Crystal; Symmetry; Method; Remark; Result
TlHoF6; No. 148; r2SCAN; 4f levels left out; "energy above hull 88 meV/atom; density 5.28 g/cm³; formation energy with spin-orbit coupling -3.169 eV/atom"
Ba4CaCu2Cr4F28; No. 5; HSE06; -; calculated least direct gap 1.38 eV
dicopper tin trisulfide; No. 44; r2SCAN; -; "interband ε2 (0.5 eV) 5.3; interband ε2 (0.75 eV) 5.9; interband ε2 (1 eV) 6.6; interband ε2 (1.25 eV) 6.4; interband ε2 (1.5 eV) 7.6; interband ε2 (2 eV) 4.8"
ZrAu3; No. 59; r2SCAN; -; "shear modulus 47.7 GPa; Young's modulus 130 GPa; Poisson ratio 0.36; density 15.5 g/cm³; hydrostatic bulk modulus 158 GPa; universal anisotropy index 0.48"
Zr6AuZn5; Immm; r2SCAN; -; "unscreened plasma energy of free electrons 2.33 eV; least unscreened plasma energy over polarisations 2.11 eV; lowest plasmon 14.69 eV; sunlight absorbed by an opaque piece 45 %; daylight through a 10 nm film 21 %; width of hyperbolic range 0.00 eV"
NaAg2HCl4; No. 42; HSE06; -; calculated band gap 2.67 eV
MgIn2; No. 12; r2SCAN; -; formation energy -0.05 eV/atom
Fe5Ni; No. 65; r2SCAN; -; volume 11.6 Å³/atom
Ca6As2NS; No. 14; r2SCAN; -; "electrons per atom (filled shells, S 3p) 5.4; band centre from the Fermi level (filled shells, S 3p) -4.65 eV"
CuFeIO6; No. 7; r2SCAN; -; "electron density of states mass 13 m_e; effective density of conduction states at 300 K 1.1e+21 per cm³; distance to the next conduction band of its spin 0.00 eV; hole mass 8.4 m_e; hole density of states mass 8.0 m_e; effective density of valence states at 300 K 5.6e+20 per cm³"
veszelyite (Cu2Zn(PO4)(OH)3·2H2O); -; r2SCAN shifted to the HSE06 gap; -; "onset of direct absorption at 1 per μm 4.61 eV; calculated onset above band gap 0.40 eV; onset of direct absorption at 10 per μm 4.89 eV; direct absorption at 589 nm 0.00 per μm; efficiency of an ideal solar cell 0.5 μm thick by direct absorption 0.0 %"
Ba4CuInS6; No. 14; r2SCAN+rVV10; -; "bulk over shear modulus 1.65; longitudinal sound speed 3.90 km/s; transverse sound speed 2.26 km/s; mean sound speed 2.50 km/s; Debye temperature 247 K; minimum lattice thermal conductivity 0.51 W/(m K)"